Computed values

ordered Ta0.75Nb0.25N (Imm2), -0.5% biaxial strain in the (010) plane; r2SCAN; lattice constant a: 2.929 Å; lattice constant b: 11.56 Å; lattice constant c: 5.074 Å; density: 13.37 g/cm³; mean distance to the nearest neighbour: 2.220 Å; shortest distance from Nb to its first shell of neighbours: 2.231 Å
In6AlSb7 (R3m), -1.5% uniaxial strain along [1-100]; r2SCAN; lattice constant a: 4.555 Å; lattice constant c: 79.01 Å; density: 5.448 g/cm³; mean distance to the nearest neighbour: 2.788 Å; shortest distance from In to its first shell of neighbours: 2.811 Å; longest distance from In to its first shell of neighbours: 2.847 Å
TaTiSi4 (P2/c), -1.5% biaxial strain in the (100) plane; r2SCAN; lattice constant a: 4.785 Å; lattice constant b: 8.168 Å; lattice constant c: 4.843 Å; density: 6.812 g/cm³; mean distance to the nearest neighbour: 2.515 Å; shortest distance from Ta to its first shell of neighbours: 2.558 Å
MnV5B8 (C2), -1.5% biaxial strain in the (100) plane; PBEsol; lattice constant a: 4.210 Å; lattice constant b: 12.87 Å; lattice constant c: 4.128 Å; density: 5.881 g/cm³; mean distance to the nearest neighbour: 1.916 Å; shortest distance from B to its first shell of neighbours: 1.705 Å